CrSi2 (P6422) (+1.2% uniaxial strain along [0001]) was studied in rSCAN, where its harmonic mean of the directional hole effective masses equals 1.161 m0, its energy difference ΔE with respect to the unstrained lattice equals 1.885 meV per atom and its uniaxial stress (tension positive) equals 4.482 GPa. Experimentally, unstrained CrSi2 (C40, P6222) has a hole mass of 5 m_e (density-of-states, approximate).
AlBN₂ (P3m1) (pressure: 5 GPa) was studied in PBE, where its harmonic mean of the directional hole effective masses equals 0.913 m0.
Within revTPSS, SrAl2ZrO6 (R32) (at 16 GPa) (remark: doubtful) is found to have a harmonic mean of the directional hole effective masses of 1.043 m0.
ordered Ge₀.₅Si₀.₅O₂ (P321) (pressure: 9 GPa) was studied in SCAN, where its harmonic mean of the directional hole effective masses equals 1.606 m0.
ordered GaSe₀.₂₅S₀.₇₅ (P-3m1) (P-3m1 site ordering, fraction of unlike pairs = 17%) was studied in PBE+D3(BJ), where its harmonic mean of the directional hole effective masses equals 0.360 m0 and its ΔE vs. P3m1 order equals 0.102 meV per atom.
ScLuTa2O8 (P2) was studied in PBEsol (remark: doubtful), where its harmonic mean of the directional hole effective masses equals 2.066 m0.
BiBaS₂F (P4/nmm) was studied in LDA (VWN), where its harmonic mean of the directional hole effective masses equals 0.906 m0.
rubidium iodide (Pm-3m) (in the CsI lattice) was studied in PBEsol+SOC (remark: doubtful), where its harmonic mean of the directional hole effective masses equals 1.968 m0.
Within PBEsol, Mg₃Se₂S (Cmc2₁) (+1.5% biaxial strain parallel to (010)) is found to have a harmonic mean of the directional hole effective masses of 0.595 m0, an energy difference ΔE with respect to the unstrained lattice of 2.252 meV per atom and a direction-averaged in-plane stress σ_ip (positive for tension) of 0.993 GPa.
Within RPBE, vacancy-ordered double perovskite cesium hexachloroplumbate(IV) (Fm-3m) (under uniaxial strain of +1.5% in the [111] direction) (remark: doubtful) is found to have a harmonic mean of the directional hole effective masses of 2.246 m0.
Cu2GaAlO4 (P2/m) was studied in PBEsol (remark: doubtful), where its harmonic mean of the directional hole effective masses equals 1.009 m0.
Within PBEsol, ScInN2 (P4/mmm) (-1% uniaxial strain along [110]) is found to have a harmonic mean of the directional hole effective masses of 0.508 m0, an energy difference ΔE with respect to the unstrained lattice of 1.085 meV per atom and a uniaxial stress (tension positive) of -2.855 GPa.
Within optB88-vdW, In2GaAlO6 (Cm) (remark: doubtful: the differences between the cells may be largely numerical noise or rounding) is found to have a harmonic mean of the directional hole effective masses of 8.001 m0.
Pb₂Cs₂ClBr₅ (Fmm2) was studied in r2SCAN, where its harmonic mean of the directional hole effective masses equals 0.247 m0.
Within PBE, ordered Ga₀.₇₅Al₀.₂₅N (Amm2) (under uniaxial strain of +1% in the [010] direction) is found to have a harmonic mean of the directional hole effective masses of 0.463 m0.
PbGeBr2I2 (R-3m) was studied in LDA, where its harmonic mean of the directional hole effective masses equals 0.656 m0.
Within revPBE, aluminum nitride (under uniaxial strain of +1.6% in the [0001] direction) is found to have a harmonic mean of the directional hole effective masses of 0.740 m0.
Within PBE+D3(BJ), SnSSe (P3m1) (remark: doubtful) is found to have a harmonic mean of the directional hole effective masses of 0.669 m0.
Zn2SnGeO6 (R3) was studied in vdW-DF-cx (remark: doubtful), where its harmonic mean of the directional hole effective masses equals 2.523 m0.
zinc metasilicate (Ibam) (+2% biaxial strain parallel to (100)) was studied in PBEsol, where its harmonic mean of the directional hole effective masses equals 1.593 m0, its energy difference ΔE with respect to the unstrained lattice equals 5.582 meV per atom and its direction-averaged in-plane stress σ_ip (positive for tension) equals 3.273 GPa.
Within PBE, GeSi₂O₆ (C222) (pressure: 6 GPa) (remark: doubtful) is found to have a harmonic mean of the directional hole effective masses of 2.587 m0.
Cu2ScGaO4 (P-3m1) was studied in AM05+U, where its harmonic mean of the directional hole effective masses equals 3.024 m0, its G_Hill equals 47.67 GPa, its Hill-averaged Young's modulus equals 129.1 GPa, its elastic stiffness c11 equals 211.8 GPa and its elastic stiffness c12 equals 78.21 GPa.
Within PBE, GaInO₃ (Cm) (under biaxial strain of +3% in the (100) plane, other dimensions fixed) (remark: doubtful) is found to have a harmonic mean of the directional hole effective masses of 4.870 m0.
Zr₂SrBaO₆ (Pmm2) (under uniaxial strain of -2% in the [100] direction) was studied in PBEsol (remark: doubtful), where its harmonic mean of the directional hole effective masses equals 1.423 m0.
YAl2N3 (P-3m1) was studied in LDA, where its harmonic mean of the directional hole effective masses equals 0.436 m0.
A sheet of HfSe2 was studied in r2SCAN, where its harmonic mean of the directional hole effective masses equals 0.199 m0.
AlYIn₂N₄ (P1) was studied in r2SCAN (remark: doubtful), where its harmonic mean of the directional hole effective masses equals 1.624 m0.
AlGa₂N₃ (R3) was studied in PBEsol, where its harmonic mean of the directional hole effective masses equals 0.517 m0.
Within PBEsol+D3, Al₆PAs₃Sb₂ (Pmm2) (remark: doubtful) is found to have a harmonic mean of the directional hole effective masses of 0.265 m0.
Within PBE, Sn₂GeSi₃N₈ (C2) (+0.8% biaxial strain parallel to (001)) (remark: doubtful) is found to have a harmonic mean of the directional hole effective masses of 1.855 m0.
rutile-type zirconia was studied in PBE, where its harmonic mean of the directional hole effective masses equals 2.012 m0.
Within PBE, Ag₃Na₃K₂Se₄ (Cm) (+1% biaxial strain parallel to (001)) (remark: doubtful) is found to have a harmonic mean of the directional hole effective masses of 0.836 m0.